1. tetragonal Pd7As2Te (I4/mmm): r2SCAN meta-GGA bare intraband plasma frequency ħω_p 4.06 eV, minimum principal-axis bare plasma energy ħω_p,min 1.80 eV, lowest plasmon energy 12.51 eV, −ε′/ε″ (633 nm) 0.31, solar absorptance αs (opaque) 39 %, luminous transmittance T_lum for a 10 nm thin film 35 %
2. tetragonal HfTiGa2 (P4/mmm): r2SCAN meta-GGA bare intraband plasma frequency ħω_p 4.71 eV, lowest plasmon energy 17.24 eV, solar absorptance αs (opaque) 45 %, luminous transmittance T_lum for a 10 nm thin film 28 %, average interband ε₂ between 800 and 2500 nm 26